First-principles data

amorphous InGaZnO4, O atom (bonded to 1 In and 3 Zn; 3.41 Å from the defect) at an O vacancy (charge 0; the missing O was bonded to 2 In, 1 Ga and 1 Zn; nearest metals In at 1.8 Å, Zn at 1.9 Å, Ga at 2.2 Å, In at 2.7 Å and Zn at 3.2 Å) by r²SCAN (remark: not checked against measurements; a learned potential made the glass; with the core hole its sign may differ) => initial-state ΔBE(O 1s) vs. the O mean in the defect-free film 0.26 eV, O 1s binding energy shift in the initial-state approximation, relative to the same atom without the defect 0.15 eV
glassy Ga2O3, Ga atom (bonded to 4 O; 2.46 Å from the defect) at interstitial H (charge +1; as a hydroxyl; nearest metals Ga at 2.4 Å, Ga at 2.5 Å, Ga at 2.8 Å, Ga at 3.3 Å and Ga at 3.3 Å) by r²SCAN (remark: not checked against measurements; a learned potential made the glass; includes a lasting rearrangement of the glass; without the cell's charged background, about 0.2 eV higher per unit of positive charge; with the core hole its sign may differ) => initial-state ΔBE(Ga 1s) vs. the Ga mean in the defect-free film 0.19 eV, Ga 1s binding energy shift in the initial-state approximation, relative to the same atom without the defect 0.39 eV
BuPO3H2 adsorbed on amorphous SiO2 with 4.1 F per nm², molecularly adsorbed at 0.69 per nm² by r2SCAN+rVV10 (remark: not checked against measurements; one small patch, and a learned potential made the glass; the surface is metastable, as it has a lower form) => ΔE_ads (negative means binding) -1.40 eV
a-HfO2 slab with 6.7 surface OH per nm², bis(ethylcyclopentadienyl)ruthenium adsorbed on a full inhibitor layer of butylphosphonic acid (bound by BuPO3H2 + OH* → PC4H10O3* + H2O; 3.3 per nm²), less one molecule per cell,, supercell area of 1.19 nm² by HSE06-D3(BJ)//r2SCAN+rVV10 (remark: not checked against measurements; one patch of a glass that a learned potential made) => adsorption energy for molecular (undissociated) adsorption, negative if favorable -1.36 eV
Si, interstitial carbon next to interstitial hydrogen (C_{i}–H_{i}), charge +1, Cs symmetry, local vibrational mode: the 6th highest of 7 by r²SCAN => ν_harm 558 cm-1, harmonic frequency with ¹³C substituted for ¹²C at the defect C atom 556 cm-1, harmonic frequency with one ²⁸Si atom 1.80 Å from the defect's C replaced by ³⁰Si 551 cm-1
oxidation of the Si–Si bond in the silicon cluster model Si(SiH3)2(OH)-SiH3 by HO2⁻ in aqueous solution, 1 further explicit water, etchant at 1 mol/L, multistep oxidation by ωB97M-V/C-PCM//B3LYP-D4 (remark: this method missed its lab check; with so few waters the separated reactants lie too high, so the etchant seems too reactive) => Gibbs free energy barrier at 25 °C (largest rise from the reactants or any preceding minimum) 21.5 kJ/mol, log10 k (Eyring, per bond, k in s⁻¹, 25 °C, 1 M etchant) 9.0
substitutional hydrogen on an oxygen site (H_O) in amorphous In2O3, total charge +1, r(H–In)₁ = 1.83 Å, r(H–In)₂ = 2.20 Å, r(H···O) = 2.83 Å to the nearest O by r²SCAN (remark: a learned potential made the glass; this method's wavenumbers just missed their lab check) => highest harmonic wavenumber of H 1432 cm-1, QTAIM charge of H -0.42 e
RuO(CH2CHCHCH2)* on Ru(10-15) by optB88-vdW//rev-vdW-DF2 (remark: the same calculation in rev-vdW-DF2 missed its lab check; a bond is so stretched that an adsorbate may be little more than its pieces) => formation energy relative to Ru(s), CH4(g), H2O(g) and H2(g) 1.86 eV
unsupported 2-cation-layer ZrO2 (-111) slab cleaved from the monoclinic P21/c phase, 2 F in place of one O, substitution density 4 per 44 Å² on each surface by one-shot HSE06 on r2SCAN+rVV10 orbitals and geometries (remark: not checked against measurements; it may have no barrier to the lower form; only metastable; the k-mesh can miss a band edge) => ionization energy of the surface with the higher vacuum level 10.52 eV, ionization energy (IE) on the side with the lower vacuum energy 10.46 eV, electron affinity of the surface with the higher vacuum level 4.20 eV, EEA on the low-vacuum-level side of the slab 4.14 eV, calculated E_gap (counting any surface states) 6.32 eV
monoclinic Hf0.5Zr0.5O2 (P21/c) alloyed with Si at 6.25% of the metal sites, on a (111) polar-phase template at +1% epitaxial strain, in its own energetically favored orientation, one Hf15Zr15Si2O64 quasirandom configuration by r2SCAN+rVV10 (remark: the monoclinic phase is strongly distorted) => average volume per cation 35.19 Å^3, mean in-plane stress (tensile positive) 5.1 GPa
bare Mo(110), MoCl5 adsorbed on a full inhibitor layer of diethyl disulfide (bound by Et2S2 → 2 C2H5S*; 2.6 per nm²), 1.54 nm² cell by optB88-vdW//r2SCAN+rVV10 (remark: not checked against measurements; the adsorbed precursor is ionized, so this holds only at about one per cell) => adsorption energy for molecular (undissociated) adsorption, negative if favorable -2.26 eV
clean (100) surface of germanium with p(2×2) ordering of buckled dimers, adsorbed product of the step SiMe3(NMe2) → SiMe3* + NMe2*, adsorbate coverage of 0.78 per nm² by r2SCAN on r2SCAN+rVV10 geometries (remark: the product may have lower forms) => ΔE_vac relative to the adsorbate-free surface -0.53 eV